DFT results

Compound  Symmetry  Case  Method  Remark  Result
TiSi  Pnma  free-standing 0.65 nm thick (100) film, 8 atomic layers, both faces Ti-terminated and cut 0.86 Å above the next Si layer, 300 K, current along [010]  r²SCAN  not checked against measurements; very sensitive to the Fermi level  ballistic electrical conductance per unit transverse length 0.641 G₀/nm; conductance per unit cross-section in the ballistic limit 0.0763 ×10¹⁵ S/m²; ballistic conductance per unit area normalised by its bulk value 0.303; electrical conductivity normalized to the bulk value for the same constant relaxation time 0.156
gaseous MnCl(CO)5  -  name: pentacarbonylchloromanganese  ωB97X-D3(BJ)  -  R_Mn–Cl 2.352 Å; shortest center-to-ligand Mn-C distance 1.823 Å; maximum Mn–C distance (central atom to ligand) 1.885 Å; θ_min(C–Mn–C) 90 degrees; largest C–Mn–C bond angle 171 degrees; smallest carbon–manganese–chlorine angle 85 degrees